[DFT-r2SCAN] TiTaCu intermetallic in P4/nmm, no. 129: total DOS at the Fermi energy calculated with SOC = 0.92 per eV per atom, cohesive energy per atom with spin-orbit coupling (SOC) = 5.42 eV per atom
[DFT-r2SCAN] Ba₂Pt₅Ag₅ intermetallic in Pmmm, no. 47: total DOS at the Fermi energy calculated with SOC = 0.32 per eV per atom
[DFT-r2SCAN] CaMg₄Sn₃ intermetallic in P4/mmm, no. 123: total DOS at the Fermi energy calculated with SOC = 0.17 per eV per atom
[DFT-r2SCAN] FeRh₂Ir₂ intermetallic in Immm, no. 71: total DOS at the Fermi energy calculated with SOC = 0.95 per eV per atom, cohesive energy per atom with spin-orbit coupling (SOC) = 5.64 eV per atom
[r²SCAN+rVV10] yttrium scandium antimonide YSc₃Sb₄ in Cmmm, no. 65: total DOS at the Fermi energy calculated with SOC = 0.13 per eV per atom
[DFT-r2SCAN] HfTiBi intermetallic in Pnma, no. 62: total DOS at the Fermi energy calculated with SOC = 0.53 per eV per atom
[DFT-r2SCAN] Hf4IrBi2 in I4/mcm: total DOS at the Fermi energy calculated with SOC = 0.44 per eV per atom
[r²SCAN+rVV10] titanium vanadium telluride TiV₃Te₈ in R3̄m, no. 166: total DOS at the Fermi energy calculated with SOC = 0.33 per eV per atom